DFT results

1. Mg2CdHgTe4 (P3m1), (11-20) surface, 9.2 Å film: vdW-DF2 (remark: doubtful: it includes the strain energy of another functional's geometry) surface energy 0.29 J/m2